According to DFT (r2SCAN), CuMgVO4(OH) (space group P212121) has a shear modulus of 44 GPa and a Young's modulus of 115 GPa.
At the r²SCAN+U+rVV10 level, Ag4Ni3O8 (space group C2/m) shows a shear modulus of 42 GPa and a Young's modulus of 113 GPa.
According to DFT (r2SCAN), monoclinic Ag$_{5}$Mn$_{4}$Ga$_{5}$CrTe$_{15}$ (space group Cm) has a shear modulus of 13 GPa and a Young's modulus of 35 GPa.
According to r²SCAN+rVV10, NaC4 (space group Immm) has a shear modulus of 55 GPa and a Young's modulus of 132 GPa.
At the DFT (r2SCAN) level, monoclinic InP$_{4}$N$_{6}$ (space group C2/m) shows a shear modulus of 35 GPa and a Young's modulus of 91 GPa.
According to r²SCAN+rVV10, K2NaSbSeS3 (space group Cm) has a shear modulus of 10 GPa and a Young's modulus of 26 GPa.
According to DFT (r2SCAN), triclinic ordered Zr$_{0.75}$Ti$_{0.25}$O$_{2}$ (space group P1) has a shear modulus of 80 GPa and a Young's modulus of 211 GPa.
According to r²SCAN+U, orthorhombic Cs$_{2}$CoUO$_{6}$ (space group Immm) has a shear modulus of 18 GPa and a Young's modulus of 44 GPa.
At the DFT (r2SCAN) level, trigonal NaLi$_{2}$Ca$_{3}$Mg$_{3}$SbAs$_{2}$Te$_{3}$ (space group P3m1) shows a shear modulus of 26 GPa and a Young's modulus of 64 GPa.
At the DFT (r2SCAN) level, triclinic Ga$_{11}$Ti$_{2}$V$_{11}$O$_{48}$ (space group P1) shows a shear modulus of 76 GPa and a Young's modulus of 199 GPa.
At the DFT (r2SCAN) level, monoclinic Ca$_{5}$Si$_{2}$N$_{6}$ (space group C2/m) shows a shear modulus of 52 GPa and a Young's modulus of 133 GPa.
According to r²SCAN+U+rVV10, CoMoTeO6 (space group P21212) has a shear modulus of 36 GPa and a Young's modulus of 92 GPa.